DFT results

Within r2SCAN, CaLaNi₆Pd₂B₂ in P6/mmm, No. 191 is found to have a main component V_zz of the EFG tensor at Pd of -10.4 ×10²¹ V/m², an asymmetry parameter η of the Pd EFG tensor of 0.00, an abs(C_Q) for Pd of 167 MHz, a highest-frequency Pd NQR line of 50.0 MHz, a main component V_zz of the EFG tensor at B of -0.52 ×10²¹ V/m² and an asymmetry parameter η of the B EFG tensor of 0.00.

Mg₅Ag₄Bi in P4/mmm, No. 123 was studied in r2SCAN, where its main component V_zz of the EFG tensor at Bi equals -16.3 ×10²¹ V/m², its asymmetry parameter η of the Bi EFG tensor equals 0.00, its abs(C_Q) for Bi equals 167 MHz and its highest-frequency Bi NQR line equals 27.8 MHz.

Within r2SCAN+U, CaMnO₂ in P4/mmm, No. 123 is found to have a main component V_zz of the EFG tensor at Ca of -0.24 ×10²¹ V/m², an asymmetry parameter η of the Ca EFG tensor of 0.63, an abs(C_Q) for Ca of 0.235 MHz, a highest-frequency Ca NQR line of 0.048 MHz, a main component V_zz of the EFG tensor at Mn of -0.44 ×10²¹ V/m² and an asymmetry parameter η of the Mn EFG tensor of 0.18.

Within r2SCAN, EuPtIn in Pnma, No. 62 is found to have a main component V_zz of the EFG tensor at Eu of 6.75 ×10²¹ V/m², an asymmetry parameter η of the Eu EFG tensor of 0.06, an abs(C_Q) for Eu of 147 MHz, a highest-frequency Eu NQR line of 44.2 MHz, a main component V_zz of the EFG tensor at In of -8.63 ×10²¹ V/m² and an asymmetry parameter η of the In EFG tensor of 0.31.